We ran rev-vdW-DF2 on the band of the O-H stretch of OH bonded to Al and Zn (one mode per cell) at the reacting site after the step O-AlCl2* + H2O → O-AlCl(OH)* + HCl (earlier: AlCl3 monomer binds at O-H and loses Cl as HCl) on amorphous InGaZnO$_{4}$ with 6.9 OH/nm² (1.2 nm² cell) (remark: not checked against measurements; one small patch, and a learned potential made the glass; the product may have lower forms) and found that its IR band intensity per simulation cell (electric field along the surface normal) is 0.5 km/mol.
We ran HSE06 ΔSCF on an O atom (bonded to 1 Si at 1.63 Å, 1 Zr at 2.15 Å and 1 Hf at 2.24 Å; 2.8 Å from the defect's centre; at the interface) at an O vacancy (charge -2; 0.4 Å into the orthorhombic Hf0.5Zr0.5O2 from the interface) in a stack of o-phase Hf$_{0.5}$Zr$_{0.5}$O$_{2}$(100) on an amorphous SiO$_{2}$ layer (remark: atoms' shifts narrowly missed their lab check; one small model of the interface; the alloy is an ordered stand-in) and found that its O 1s core-level shift relative to the same atom in the defect-free structure is -2.75 eV.
When a C atom (in C3H7O; bonded to H, O and 2 C) of reacted iPrOH (split into C3H7O (on Zn) and H (on O)) on hydroxylated (0001) surface of wurtzite ZnO with 5.6 bridging OH groups per nm² (coverage 0.92 per nm²) is calculated with r²SCAN+rVV10 (remark: the slab has an unscreened polarization field; other products may be lower), the interatomic distance between bonded C and H atoms is 1.10 Å, the interatomic distance between bonded C and O atoms is 1.41 Å, the min. C-C bond distance is 1.52 Å, the max. C-C bond distance is 1.53 Å and the vertical position with respect to the top non-H surface atom prior to adsorption is 1.7 Å.
We ran RPBE//r²SCAN+rVV10 on the ligand transfer O* + SO2Cl2 → O-SO2Cl* + Cl*, which hands Cl to a top Hf atom (originally bonded to 5 O) on bare a-HfO$_{2}$ slab (1.19 nm² cell) (remark: not checked against measurements; one patch of a glass that a learned potential made) and found that its activation energy from the adsorbed state is 0.76 eV, its apparent activation barrier relative to the separated reactants is 0.92 eV and its activation barrier in the reverse direction is 2.29 eV.
We ran r²SCAN on a Ga atom (bonded to 4 O; 3.85 Å from the defect) at an O vacancy holding two H (charge 0; as two H on metals; the missing O was bonded to 1 In, 2 Ga and 1 Zn; nearest metals Ga at 2.0 Å, Ga at 2.2 Å, In at 2.3 Å, Zn at 2.8 Å and Ga at 3.4 Å) in amorphous In-Ga-Zn oxide (In:Ga:Zn = 2:3:1) (remark: such values missed their lab check; a learned potential made the glass) and found that its ⁷¹Ga NMR quadrupolar coupling parameter C_Q is -15.4 MHz and its asymmetry parameter η of the electric field gradient tensor is 0.74.
We ran G0W0@ωB97X-D3(BJ)//ωB97X-D3(BJ) on gaseous Si(NCO)3 (name: tris(isocyanato)silicon) (remark: not checked against measurements) and found that its electron binding energy of occupied level 7, numbered downward from the highest with degenerate levels taken together is 16.5 eV, its electron binding energy of occupied level 8, numbered downward from the highest with degenerate levels taken together is 16.7 eV, its electron binding energy of occupied level 9, numbered downward from the highest with degenerate levels taken together is 17.7 eV, its electron binding energy of occupied level 10, numbered downward from the highest with degenerate levels taken together is 19.0 eV, its electron binding energy of occupied level 11, numbered downward from the highest with degenerate levels taken together is 22.1 eV and its electron binding energy of occupied level 12, numbered downward from the highest with degenerate levels taken together is 29.6 eV.
When the transition state of the gas-phase ligand exchange Ir(Me-amd)(CO)2 + SiH3N(CH3)2 → Ir(N(CH3)2)(CO)2 + SiH3N(C(CH3)(NCH3))(CH3) (singlet path, step 1 of 2; Me-amd: N,N'-dimethylacetamidinate) is calculated with ωB97X-D3(BJ), the imaginary-mode wavenumber (magnitude) is 56 1/cm and the net charge of the first reactant fragment from Hirshfeld population analysis is -0.09 e.
When Co on Hf's site in HfZrO4 (Pc) (polar orthorhombic phase, Hf and Zr in alternate (001) planes, charge +1, spin 1, about C1 symmetry, nucleus: O with 1 Co at 1.94 Å, 1 Hf at 2.07 Å and 1 Zr at 2.20 Å, 1.94 Å from the atom with the most spin) is calculated with HSE06 (remark: a lower, rearranged state exists; the ground state is unsure), the site-projected net spin of p character (PAW sphere) is 0.022 electrons.
When the post-reactive complex in the gas-phase reaction of SiF$_{2}$(NH$_{2}$)$_{2}$ with NH$_{3}$ to give SiF(NH$_{2}$)$_{3}$ and HF (singlet) is calculated with r²SCAN-D4//ωB97X-D3(BJ) (remark: not checked against measurements), the enthalpy relative to the separated reactants at 298 K is 44.5 kJ/mol.
We ran r²SCAN on an In atom (bonded to 6 O at 2.09 to 2.48 Å) in amorphous In-Zn oxide (In:Zn = 1:1) (defect-free, quenched sample 7) (remark: such values missed their lab check, which had only other elements; a learned potential made the glass) and found that its ¹¹⁵In nuclear quadrupole coupling constant (C_Q) is 253 MHz and its asymmetry parameter η of the electric field gradient tensor is 0.64.
When an In atom (bonded to 4 O and 1 H; to 5 O without the defect; 2.21 Å from the defect) at an O vacancy holding one H (charge +1; as H on metal; the missing O was bonded to 4 In and 1 Zn; nearest metals Zn at 2.1 Å, In at 2.3 Å, In at 2.3 Å, In at 2.5 Å and In at 2.7 Å) in a-InZnO (In:Zn = 2:1) is calculated with LAK on r²SCAN geometries (remark: such values missed their lab check, which had only other elements; a learned potential made the glass), the ¹¹⁵In nuclear quadrupole coupling constant (C_Q) is 181 MHz.
When hydroxylated monoclinic ZrO2(-111), with 4.5 bridging OH per nm², after adsorbing 0.8 HCl per nm² (1.33 nm² cell) is calculated with HSE06//r²SCAN+rVV10 (remark: a rebuilt layer, which a real surface needn't reach), the ΔE$_{vac}$ vs. the unmodified surface (referenced to the potential deep in the slab) is 0.26 eV.
When a Ga atom (neighbours O at 1.80, 1.80, 1.82 and 1.90 Å; nearest metal Ga at 2.82 Å; 3.75 Å from the defect) at an O vacancy (charge +2; the missing O was bonded to 4 Ga; nearest metals Ga at 2.2 Å, Ga at 2.3 Å, Ga at 3.1 Å, Ga at 3.1 Å and Ga at 3.1 Å) in a-InGaO (In:Ga = 1:5) is calculated with HSE06 ΔSCF on r²SCAN geometries (remark: not checked against measurements; a learned potential made the glass; includes a lasting rearrangement of the glass; without the cell's charged background, about 0.2 eV higher per unit of positive charge), the Ga 2p XPS binding energy shift vs. the mean over Ga atoms in the defect-free film is -0.63 eV.
When a free-standing (110) nanofilm (thickness 1.12 nm) of W (Im-3m, no. 229) (5 atomic layers, with 7 Cl atoms/nm² adsorbed in an ordered layer on the top face) is calculated with RPBE on rescaled r²SCAN geometries, the electronic density of states D(E$_{F}$) per atom of the conducting material is 0.653 states/(eV atom).
We ran optB88-vdW//rev-vdW-DF2 on the dissociation of adsorbed SiHCl$_{3}$ into adsorbed SiCl$_{3}$ and H on O-covered, Si-terminated tetragonal WSi$_{2}$(112) (12.9 O nm⁻²) (1.24 nm² cell) (remark: the same calculation in rev-vdW-DF2 missed its lab check on clean surfaces' barriers; the surface itself rearranges; may include a further rebuilding of the surface) and found that its barrier height from the adsorbed reactant to the transition state is 1.26 eV, its E$_{TS}$ − E(separately adsorbed products) is 1.58 eV, its transition-state energy referenced to the vapour-phase reactant is 0.60 eV and its ΔΔE_TS (covered − clean, each vs. gas phase) is 0.59 eV.
We ran HSE06 on the zinc-zirconium pair (ZnIn–ZrIn) in bixbyite In$_{2}$O$_{3}$ (Ia-3, no. 206) (charge +1, spin 1/2, on the In site with 6 O at a mean 2.19 Å and the In site with 6 O at a mean 2.19 Å, about C1 symmetry, nucleus: Zn with 5 O at 2.05 to 2.18 Å, part of the defect, 2.67 Å from the atom with the most spin) and found that its ⁶⁷Zn quadrupolar coupling constant C$_{Q}$ is -16.3 MHz, its η$_{Q}$ is 0.35, its ∫(ρ↑ − ρ↓) dV over the atom's Voronoi cell is 0.001 electrons, its s contribution to the site's PAW-sphere spin magnetisation is -0.004 electrons, its site-projected net spin of p character (PAW sphere) is -0.004 electrons and its d contribution to the site's PAW-sphere spin magnetisation is 0.010 electrons.
When the reaction 2 Ni(EtCp)2(g) + 3/2 [AlCl3]2(g) + 5/2 H2(g) → Ni2Al3(s) + 4 cyclo[C(CHCH3)CHCHCHCH](g) + 9 HCl(g) is calculated with rev-vdW-DF2 (remark: this method missed its lab check, putting depositions too far uphill), the electronic reaction energy ΔE$_{r}$ is 10.64 eV, the reaction Gibbs energy at 200 °C with all gaseous species at partial pressures of 1 bar is 5.14 eV, the reaction Gibbs energy at 300 °C with all gaseous species at partial pressures of 1 bar is 4.12 eV and the reaction Gibbs energy at 400 °C with all gaseous species at partial pressures of 1 bar is 3.10 eV.
When an ordered monolayer of the thiol C11H22S (R-SH → RS* + H*, R = undec-10-enyl, H* on a surface anion) on bare GaN(10-10) (3.04 molecules per nm², 1 per cell) is calculated with rev-vdW-DF2 (remark: this kind of calculation missed its lab check; such tilts were far too large), the tilt angle of the tails relative to the surface normal is 58 degrees.
We ran r²SCAN on helium in an interstitial position (He$_\text{i}$) in AlSc (Pm-3m, no. 221) (under 1 bar of He, if no compound forms) (remark: not checked against measurements) and found that its base-10 logarithm of the solid solubility of helium at 100 °C in atoms per matrix atom is -46.3, its base-10 logarithm of the solid solubility of helium at 400 °C in atoms per matrix atom is -28.4 and its base-10 logarithm of the solid solubility of helium at 800 °C in atoms per matrix atom is -20.0.
When a bilayer of GaSe-type GaInS2 (S-In-Ga-S from the bottom) on HfSe2 in AbC AccA stacking (sites lettered from the bottom, anions in capitals, strained to a common lattice) is calculated with HSE06 on r²SCAN+rVV10 geometries (remark: not checked against measurements), the valence band maximum at the Γ point with respect to the top-surface vacuum level is -5.660 eV, the layer 1 contribution to the VBM (layers counted from the bottom) is 100 %, the layer 2 contribution to the VBM (layers counted from the bottom) is 0.00 %, the CBM at M vs. vacuum (top surface) is -4.464 eV, the proportion of the conduction-band-edge state localised in layer 1 from the bottom is 99 % and the proportion of the conduction-band-edge state localised in layer 2 from the bottom is 1 %.
When a Ga atom (bonded to 5 O at 1.84 to 2.00 Å) in a-GaZnO (Ga:Zn = 2:1) (defect-free, quenched sample 8) is calculated with r²SCAN (remark: such values missed their lab check; a learned potential made the glass), the ⁷¹Ga NMR quadrupolar coupling parameter C_Q is 14.9 MHz and the asymmetry parameter η of the electric field gradient tensor is 0.75.
We ran r²SCAN on an O atom (bonded to 2 In and 1 Zn at 1.98 to 2.09 Å) in amorphous In-Ga-Zn oxide (In:Ga:Zn = 2:1:3) (defect-free, quenched sample 5) (remark: such values missed their lab check; a learned potential made the glass) and found that its NQCC C_Q for ¹⁷O is 4.98 MHz and its asymmetry parameter η of the electric field gradient tensor is 0.49.
When the boron-vacancy pair (BAl–VN) in AlN (charge +2, spin 1/2, about Cs symmetry, nucleus: B with 3 N at 1.52 to 1.53 Å, part of the defect, 3.68 Å from the atom with the most spin) is calculated with HSE06 (remark: in a test radical the isotropic part was over 25% off the all-electron value), the a$_{iso}$(¹¹B) is -0.44 MHz and the b(¹¹B) (A∥ = a + 2b) is 0.82 MHz.
We ran rev-vdW-DF2 on monolayer GaSe-type AlSe on a polar α-In$_{2}$Se$_{3}$-type Ga$_{2}$Se$_{3}$ monolayer (1×1 on 1×1 cells, the polar layer strained to fit, the polar layer's dipole towards GaSe-type AlSe, which lies on its fourfold side) (remark: not checked against measurements) and found that its electrostatic potential jump across the slab, top minus bottom vacuum is 1.158 V.